First-principles data

HSE06 hybrid DFT run on CsAgHgS₂ (Cmme, No. 67) finished: computed band-gap energy = 2.3 eV
r2SCAN meta-GGA run on DyVB₄ (Pbam, No. 55) (remark: 4f levels left out) finished: computed band-gap energy = 0.0 eV
HSE06 hybrid DFT run on NaLi2TcO4 (I-42m) finished: computed band-gap energy = 3.0 eV
HSE06 hybrid DFT run on Eu2IrH6 (Fm-3m) finished: computed band-gap energy = 0.0 eV
HSE06 hybrid DFT run on CsTa₂(P₃O₁₀)(PO₄)₂ (P1̄, No. 2) finished: computed band-gap energy = 4.6 eV
r2SCAN meta-GGA run on Ti₂NiAl (I4/mmm, No. 139) finished: computed band-gap energy = 0.0 eV
HSE06 hybrid DFT run on Ca3MoN3 (Cmcm) finished: computed band-gap energy = 0.6 eV
HSE06 hybrid DFT run on HgCo(SeCN)₄ (I4̄, No. 82) finished: computed band-gap energy = 3.1 eV
HSE06 hybrid DFT run on CoPO₄ (Pna2₁, No. 33) finished: computed band-gap energy = 3.2 eV
HSE06 hybrid DFT run on pyrochlore Lu2Ge2O7 (Fd-3m) finished: computed band-gap energy = 5.3 eV
r2SCAN meta-GGA run on HfVMn₂ (Fm3̄m, No. 225) finished: computed band-gap energy = 0.0 eV
HSE06 hybrid DFT run on C₄H₈CaO₁₀P₂ (P2/c, No. 13) finished: computed band-gap energy = 7.0 eV
HSE06 hybrid DFT run on Rb₃Tm₂BiTe₆ (C2/m, No. 12) (remark: 4f levels left out) finished: computed band-gap energy = 2.7 eV
HSE06 hybrid DFT run on SrCaRh2N2 (P-4m2) finished: computed band-gap energy = 0.0 eV
HSE06 hybrid DFT run on Sr₂P₇Br (P2₁/m, No. 11) finished: computed band-gap energy = 2.2 eV
HSE06 hybrid DFT run on Ba₃SrTa₂O₉ (P3̄m1, No. 164) finished: computed band-gap energy = 5.0 eV
HSE06 hybrid DFT run on NiZr2Se6 (C2/m) finished: computed band-gap energy = 0.0 eV
r2SCAN+rVV10 run on RbLaHg2Br8 (P-1) finished: computed band-gap energy = 2.4 eV
HSE06 hybrid DFT run on NdDyS₃ (Pnma, No. 62) (remark: 4f levels left out) finished: computed band-gap energy = 1.5 eV
HSE06 hybrid DFT run on Cs2KF4 (I4/mmm) finished: computed band-gap energy = 0.0 eV
r2SCAN meta-GGA run on Nb4FeC2 (Cmcm) finished: computed band-gap energy = 0.0 eV
r2SCAN meta-GGA run on RbLi2Be2F7 (P21/c) finished: computed band-gap energy = 8.3 eV
r2SCAN meta-GGA run on Cu₂MnInS₄ (I4̄2m, No. 121) finished: computed band-gap energy = 0.0 eV
HSE06 hybrid DFT run on KCuPdSe₅ (P2₁/m, No. 11) finished: computed band-gap energy = 1.8 eV